- europium(II) titanate (EuTiO3) (No. 221), uniaxial [110] strain of +1%: GGA-PBE D_calc 6.760 g/cm^3, mean distance to the closest neighbouring atom 2.126 Å, shortest center-to-vertex distance in the O coordination polyhedron 1.960 Å, longest O bond length in the first coordination shell 1.971 Å, average strain perpendicular to the loading direction -0.266 %; vs measured: unstrained EuTiO3 (perovskite type, Pm-3m): density = 6.952 g/cm³ (X-ray cell volume)
- AlB2-type yttrium diboride: rSCAN calculated E_gap 0.00 eV; vs measured: band gap = 0 eV (metallic, no gap)
- S2SeZn3 (No. 8): GGA-PBE E_f -0.76 eV atom⁻¹
- tetradymite-type Sb2SeTe2 (R-3m): LDA E_f -0.18 eV atom⁻¹
- Ca2SnTiO6 (P4/mmm): SevenNet-l3i5 (machine-learned potential) minimum optical phonon frequency ω_min at the Γ point (imaginary modes negative) -170.5 cm^-1
- MoCr6Co (P-6m2): vdW-DF-cx atomic volume 11.9 Å^3/atom
- CaKNbO6Zr (No. 216): RPBE (remark: doubtful: it includes the strain energy of another functional's geometry) E_f -2.68 eV atom⁻¹
- PtSe4Sn (No. 12), under biaxial strain of -2.4% in the (100) plane: PBE+D3(BJ) longest Se bond length in the first coordination shell 2.687 Å, ε_zz (z normal to the (100) plane) 4.678 %